Calculated properties

r2SCAN+rVV10 gives CO adsorbed on clean cubic TaN(100) (distorted) (associative (non-dissociative) adsorption at 0.65 nm⁻²) (remark: the thin slab distorts; the surface is metastable, as it has a lower form; at best metastable, as a reacted form is lower in r2SCAN+rVV10; a bond of the surface opens) a minimum O-Ta distance between adsorbate O and surface Ta of 2.29 Å, a minimum C-N distance between adsorbate C and surface N of 1.19 Å and a largest change in C-O bond length on adsorption of 0.092 Å.